Task: estimate the SOGGA result for the rubidium mercury indium fluoride RbHgInF6 [P312].
Answer: mean high-frequency relative permittivity 2.226, long-wavelength refractive index n_∞ averaged over polarisation directions 1.492 and birefringence (n_e − n_o) -0.108

Q: What does r2SCAN+D3(BJ) give for the barium strontium indium oxide BaSrIn4O8 [Pm]?
A: The mean high-frequency relative permittivity is 3.861 and the long-wavelength refractive index n_∞ averaged over polarisation directions is 1.965.

Q: What does PBEsol give for SrInSiH [P3m1] (remark: doubtful)?
A: The mean high-frequency relative permittivity is 15.85 and the long-wavelength refractive index n_∞ averaged over polarisation directions is 3.981.

Task: estimate the PBEsol result for Cs2HfBrI5 [I4mm].
Answer: mean high-frequency relative permittivity 4.301, long-wavelength refractive index n_∞ averaged over polarisation directions 2.074 and birefringence (n_e − n_o) -0.050

Task: estimate the PBEsol result for YInGe2O7 [C2].
Answer: mean high-frequency relative permittivity 3.768 and long-wavelength refractive index n_∞ averaged over polarisation directions 1.941

Q: What does r2SCAN+D4 give for the indium gallium aluminum phosphide InGa2AlP4 [I-4]?
A: The mean high-frequency relative permittivity is 8.853 and the long-wavelength refractive index n_∞ averaged over polarisation directions is 2.975.

Q: What does r2SCAN give for the sodium strontium indium iodide NaSr2InI6 [R3]?
A: The mean high-frequency relative permittivity is 3.545, the long-wavelength refractive index n_∞ averaged over polarisation directions is 1.883 and the birefringence (n_e − n_o) is -0.017.

Task: estimate the PBEsol result for the francium zinc iodide FrZnI3 [P63/mmc].
Answer: mean high-frequency relative permittivity 4.488 and long-wavelength refractive index n_∞ averaged over polarisation directions 2.119

Q: What does PBEsol give for the cadmium zinc telluride CdZn4Te5 [P3m1] (under biaxial strain of +2% in the (0001) plane) (remark: doubtful)?
A: The mean high-frequency relative permittivity is 8.890 and the long-wavelength refractive index n_∞ averaged over polarisation directions is 2.982.

Task: estimate the PBEsol result for the sodium silver aluminum fluoride NaAg2AlF6 [R-3].
Answer: mean high-frequency relative permittivity 2.661, long-wavelength refractive index n_∞ averaged over polarisation directions 1.631 and birefringence (n_e − n_o) 0.004

Task: estimate the r2SCAN+D3(BJ) result for Li3PSe4 [Pmn21] (P = 6 GPa).
Answer: mean high-frequency relative permittivity 5.102 and long-wavelength refractive index n_∞ averaged over polarisation directions 2.259

Q: What does PBEsol give for Sr2SF2 [I4/mmm]?
A: The mean high-frequency relative permittivity is 3.745, the long-wavelength refractive index n_∞ averaged over polarisation directions is 1.935 and the birefringence (n_e − n_o) is -0.138.